Simulation summary

[r2SCAN+rVV10] a-Y2O3-HfO2 (molar ratio 37:63) (remark: a learned potential made the glass): Cahill-Pohl lower limit to the thermal conductivity at 300 K = 0.91 W/m-K, high-T Cahill-Watson-Pohl minimum thermal conductivity = 1.0 W/m-K, longitudinal sound velocity = 5.02 km/s, transverse speed of sound = 2.64 km/s
[r2SCAN+rVV10] amorphous Zn46Ga32Sn22 oxide (remark: a learned potential made the glass): Cahill-Pohl lower limit to the thermal conductivity at 300 K = 0.98 W/m-K, high-T Cahill-Watson-Pohl minimum thermal conductivity = 1.1 W/m-K, longitudinal sound velocity = 5.19 km/s, transverse speed of sound = 2.64 km/s
[r2SCAN+rVV10] amorphous P13S63Se24 (remark: a learned potential made the glass; its conductivities tend to be high): Cahill-Pohl lower limit to the thermal conductivity at 300 K = 0.29 W/m-K, high-T Cahill-Watson-Pohl minimum thermal conductivity = 0.29 W/m-K, longitudinal sound velocity = 2.36 km/s, transverse speed of sound = 1.24 km/s
[r2SCAN+rVV10] amorphous In45Ga28Ge27 oxide (remark: a learned potential made the glass): Cahill-Pohl lower limit to the thermal conductivity at 300 K = 0.92 W/m-K, high-T Cahill-Watson-Pohl minimum thermal conductivity = 1.0 W/m-K, longitudinal sound velocity = 4.96 km/s, transverse speed of sound = 2.58 km/s
[r2SCAN+rVV10] a-Te63Sb19Si18 (remark: a learned potential made the glass; its conductivities tend to be high): Cahill-Pohl lower limit to the thermal conductivity at 300 K = 0.24 W/m-K, high-T Cahill-Watson-Pohl minimum thermal conductivity = 0.24 W/m-K, longitudinal sound velocity = 2.26 km/s, transverse speed of sound = 1.23 km/s
[r2SCAN+rVV10] a-ZrO2-Y2O3 (molar ratio 71:29) (remark: a learned potential made the glass): Cahill-Pohl lower limit to the thermal conductivity at 300 K = 1.0 W/m-K, high-T Cahill-Watson-Pohl minimum thermal conductivity = 1.2 W/m-K, longitudinal sound velocity = 5.81 km/s, transverse speed of sound = 3.10 km/s
[r2SCAN+rVV10] a-Si0.64N0.31H0.05 (2.608 g/cc) (remark: a learned potential made the glass): Cahill-Pohl lower limit to the thermal conductivity at 300 K = 1.3 W/m-K, high-T Cahill-Watson-Pohl minimum thermal conductivity = 1.7 W/m-K, longitudinal sound velocity = 8.55 km/s, transverse speed of sound = 4.90 km/s
[r2SCAN+rVV10] a-C0.75H0.25 (2.478 g/cc) (remark: a learned potential made the glass): Cahill-Pohl lower limit to the thermal conductivity at 300 K = 2.0 W/m-K, high-T Cahill-Watson-Pohl minimum thermal conductivity = 4.8 W/m-K, longitudinal sound velocity = 13.4 km/s, transverse speed of sound = 7.96 km/s